Simulation summary

We ran AM05 on ordered ZnS0.4Te0.6 [No. 160] (remark: doubtful: it includes the strain energy of another functional's geometry) and found that its formation energy from the elements is -0.48 eV/atom.

We ran DFT-PBEsol on the (101) surface plane of SrCo2Ge2 (strontium cobalt germanide) [No. 139] (3.7 Å slab) and found that its density of states N(E) averaged over approximately EF ± 0.2 eV is 1.066 states/eV per atom.

We ran DFT (LDA) on the (100) surface plane of CaMnO3 (calcium manganese oxide) [No. 62] (7.9 Å slab) (remark: not the ground state) and found that its total magnetic moment per atom is 0.60 μB per atom.

We ran SevenNet-l3i5 (machine-learned potential) on a neutral B vacancy (site 2 of 2) in GaAl3B2N6 [Cm] (36-atom cell, from the pure elements) and found that its formation energy E_f is 5.65 eV.